First-principles data

Calculations on La2Au8InAg (space group P-4m2) ((1+1) SL) with HSE06 hybrid DFT yield a DOS within ~0.4 eV of E_F of 0.381 states/eV per atom.

With DD-RSH-CAM, we obtain for LiLa2AuO2TeS (space group Pmm2) ((1+1) SL) a calculated band gap E_g of 2.25 eV.

Calculations on LaGaTeSe (space group Pm) (4 + 4 superlattice) with DFT (PBEsol) yield an E_form of -1.23 eV/atom.

With MS-PBEl, we obtain for CaNiPdGeSi (space group Pma2) ((2+2) SL) (remark: doubtful: it includes the strain energy of another functional's geometry) an E_form of -0.63 eV/atom.

With PET-MAD-S 1.6 (machine-learned potential), we obtain for LaZnSi (space group I41md) a K_0 of 60 GPa.

With DFT (PBEsol), we obtain for Na2NbCl2Br4 (space group C2/m) an E_form of -1.35 eV/atom.

With DFT (PBEsol), we obtain for SnGeSe4 (space group I-4) ((1+1) SL) a median optical transition energy of 4.161 eV.

With r2SCAN meta-GGA, we obtain for HfTiFe3As2 (space group R3m) ((1+1) SL) an E_form of -0.36 eV/atom.

With HSE06 hybrid DFT, we obtain for YHf2C3 (space group P-3m1) a DOS within ~0.4 eV of E_F of 0.275 states/eV per atom.

Calculations on K2AlInSb2 (space group P21/m) ((4+4) SL) with PET-OMAD-S (machine-learned potential) yield a shear modulus (VRH average) of 8.40 GPa, a Young's modulus (Voigt–Reuss–Hill average) of 22.38 GPa, a polycrystalline Poisson's ratio ν (Hill average) of 0.332, a longitudinal wave speed c_L in a polycrystal of 2.964 km s⁻¹, a shear sound speed (polycrystalline) of 1.488 km s⁻¹ and a Debye temperature (elastic) of 153.7 K.

Calculations on Sc2VPO8 (space group P2/c) ((2+2) SL) with OFR2 yield an effective mass of electrons of 2.09 m0.

With r2SCAN meta-GGA, we obtain for vanadium monoboride (space group Pnma) a DOS within ~0.4 eV of E_F of 0.278 states/eV per atom.

Calculations on NbSeS (space group R3m) (2 + 2 superlattice) with rVV10 yield a K_0 of 49 GPa.

With rev-vdW-DF2, we obtain for a sheet of PbAt2 (two layers, parallel, At over Pb) an interlayer binding energy of the bilayer of 0.197 J/m².

Calculations on Mg2RuCu (space group P4/mmm) with PET-OMAD-S (machine-learned potential) yield a volume per atom of 14.6 Å³/atom.

Calculations on hexagonal close-packed niobium metal with r2SCAN+rVV10 yield a calculated band gap E_g of 0.00 eV. In the lab, Nb (Im-3m) shows a band gap of 0 eV (a metal, no gap).